Calculated properties

GaAlBAs3 (space group P3m1) (+1% biaxial strain in the (11-20) plane) was studied in GW (G₀W₀@PBE), where its computed direct gap Eg,dir equals 0.765 eV.